Calculated properties

At the r²SCAN on HSE06 geometries level, the (Hᵢ–La_Zr) defect complex in m-ZrO₂ (charge -1, spin 1/2, about C1 symmetry, nucleus: H with 1 O at 0.98 Å and 2 Zr at 2.37 to 2.49 Å, part of the defect, 2.37 Å from the atom with the most spin) (remark: this charge is never the stable one) shows an isotropic ¹H hyperfine coupling a of 22.9 MHz, an axial ¹H hyperfine coupling b (A∥ = a + 2b) of 2.36 MHz and a net spin on the atom (in its Voronoi cell) of 0.017 electrons.

At the DD-PBE0 on HSE06 geometries level, the (Hᵢ–W_Hf) defect complex in monoclinic HfO₂ [P2₁/c] (charge +1, spin 1, about C1 symmetry, nucleus: H with 1 O at 0.98 Å and 1 Hf at 2.35 Å, part of the defect, 2.57 Å from the atom with the most spin) shows an isotropic ¹H hyperfine coupling a of 9.18 MHz, an axial ¹H hyperfine coupling b (A∥ = a + 2b) of 3.99 MHz and a net spin on the atom (in its Voronoi cell) of 0.017 electrons.

At the r²SCAN on HSE06 geometries level, the (Hᵢ–V_O) defect complex in tetragonal ZrSiO₄ [I4₁/amd] (charge 0, spin 1/2, about Cs symmetry, nucleus: H with 1 Si at 1.47 Å and 1 Zr at 2.36 Å, part of the defect, 2.81 Å from the atom with the most spin) (remark: this charge is never the stable one) shows an isotropic ¹H hyperfine coupling a of -7.08 MHz, an axial ¹H hyperfine coupling b (A∥ = a + 2b) of 11.4 MHz and a net spin on the atom (in its Voronoi cell) of 0.140 electrons.